{"compound": "LaIr2Au3", "space_group": "P6/mmm", "method": "r²SCAN, intrinsic part, bands filled at 300 K", "spin Hall conductivity in r2SCAN [ħ/e S/cm]": 324, "spin Hall conductivity in r2SCAN with the spin along its own flow [ħ/e S/cm]": 182}
{"compound": "KCuGeS3", "space_group": "C2/c", "method": "DFT-r2SCAN", "volume [Å³ per atom]": 22.6}
{"compound": "lithium manganese fluoride LiMnF3", "space_group": "P3c1", "method": "r²SCAN+U", "remark": "the magnetic order is undecided", "magnetic moment [μB per atom]": 0.33}
{"compound": "NbVO2Cl4", "space_group": "P1", "method": "DFT-r2SCAN", "largest atomic moment [μB]": 0.39, "magnetisation [T]": 0.00, "lead of parallel spins over the best other order [meV per magnetic atom]": -4}